PBE0-D3(BJ)//ωB97X-D3(BJ) run on electron-impact fragmentation of Sb(CF3)2 gas into the anion Sb(CF3)⁻ and the cation CF3⁺ (remark: not checked against measurements) finished: thermochemical threshold energy at 0 K = 9.38 eV